DFT results

## CPH$_6$F, sheet
DFT (PBE) results
remark: doubtful
conduction band minimum below the vacuum level: 2.33 eV

## I3 Sb1, sheet, biaxially strained in plane by +1.6%
DFT (PBEsol) results
conduction band minimum below the vacuum level: 4.00 eV

## Pt1 Se4 Sn1, sheet
DFT (LDA) results
conduction band minimum below the vacuum level: 4.89 eV

## P, sheet, biaxially strained in plane by -1.6%
vdW-DF-C09 results
conduction band minimum below the vacuum level: 4.40 eV

## ordered Mg$_{0.5}$Cd$_{0.5}$Cl$_2$, sheet, using the MgZnCl$_4$ cell parameters
DFT (PBE) results
conduction band minimum below the vacuum level: 3.56 eV

## Mo1 S4 Se2 Ti2, sheet
DFT (r2SCAN) results
remark: doubtful
conduction band minimum below the vacuum level: 6.16 eV

## ordered In$_{0.5}$Ga$_{0.5}$Se, sheet
HSE06@PBE results
remark: doubtful
conduction band minimum below the vacuum level: 4.06 eV

## Bi1 Sb1 Se3, sheet
hybrid DFT (HSE06) results
remark: doubtful
conduction band minimum below the vacuum level: 4.77 eV

## In1 Sb1 Se2 Te1, sheet, using the BiSbSe$_2$Te cell parameters
PW91 results
remark: doubtful
conduction band minimum below the vacuum level: 5.03 eV

## In1 Se1, sheet
DFT (PBE) results
conduction band minimum below the vacuum level: 4.53 eV

## Bi1 S3 Sb1, sheet, ε$_{yy}$ = +1.5%, other strain components zero, y in-plane and ⊥ shortest lattice vector
DFT (LDA) results
remark: doubtful
conduction band minimum below the vacuum level: 5.38 eV

## WMoSe4, sheet
hybrid DFT (HSE06) results
remark: doubtful: the k-points may have missed a band edge, or a crossing of bands
conduction band minimum below the vacuum level: 5.06 eV

## ZrSSe, sheet
hybrid DFT (HSE06) results
conduction band minimum below the vacuum level: 5.02 eV

## ordered W$_{0.5}$Mo$_{0.5}$S$_2$, sheet, biaxially strained in plane by +4%
DFT (PBEsol) results
conduction band minimum below the vacuum level: 4.66 eV

## Sb2 Se3, sheet
DFT (PBEsol) results
conduction band minimum below the vacuum level: 4.93 eV

## Bi2 S1 Te2, sheet, biaxially strained in plane by +1%
PBE+D4 results
conduction band minimum below the vacuum level: 4.57 eV

## Ba1 In2 Te4, sheet, using the BaBi$_2$Te$_4$ cell parameters
DFT (PBEsol) results
conduction band minimum below the vacuum level: 5.11 eV

## AgBiPCl, sheet, -1% biaxial strain in its plane
rSCAN results
remark: doubtful
conduction band minimum below the vacuum level: 3.61 eV

## Al2 Ga1 In3 Se6, sheet, biaxially strained in plane by +0.75%
DFT (PBEsol) results
remark: doubtful
conduction band minimum below the vacuum level: 4.43 eV

## Pt1 S2 Se2 Sn1, sheet
hybrid DFT (HSE06) results
remark: doubtful: the k-points may have missed a band edge, or a crossing of bands
conduction band minimum below the vacuum level: 4.52 eV

## Sn1 Te2 Zn1, sheet
DFT (PBEsol) results
remark: doubtful
conduction band minimum below the vacuum level: 4.69 eV

## Cu2 S4 W1, sheet, biaxially strained in plane by +4%
DFT (PBEsol) results
conduction band minimum below the vacuum level: 4.28 eV

## Pt1 Se2, sheet, uniaxial ΔL/L$_0$ = -0.5% along the in-plane direction orthogonal to a shortest lattice vector
DFT (r2SCAN) results
conduction band minimum below the vacuum level: 4.37 eV

## S2 Ti1, sheet, using the SnS$_2$ cell parameters
rev-vdW-DF2 results
conduction band minimum below the vacuum level: 5.97 eV

## Ga1 Te1, sheet, biaxially strained in plane by -1%
r²SCAN+rVV10 results
conduction band minimum below the vacuum level: 3.70 eV

## B1 N1, sheet
PBE0@PBE results
conduction band minimum below the vacuum level: 0.69 eV

## Bi2 Sb4 Se3 Te6, sheet, biaxially strained in plane by +4%
DFT (PBE) results
conduction band minimum below the vacuum level: 5.01 eV

## In1 Te1, sheet
DFT (PBEsol) results
conduction band minimum below the vacuum level: 3.92 eV

## Hf1 S4 Sn1, sheet, using the TiSnS$_4$ cell parameters
DFT (r2SCAN) results
conduction band minimum below the vacuum level: 6.09 eV

## Mo1 O3, sheet
TPSS results
conduction band minimum below the vacuum level: 6.59 eV

## Bi3 Sb1 Se2 Te4, sheet, biaxially strained in plane by +0.75%
PBE0@PBE results
remark: doubtful
conduction band minimum below the vacuum level: 4.37 eV

## S2 Zr1, sheet, biaxially strained in plane by -1%
HSE06@PBE results
conduction band minimum below the vacuum level: 4.86 eV